DFT-r2SCAN run on Al₂RhTi (P3m1, No. 156) finished: incompressibility = 127 GPa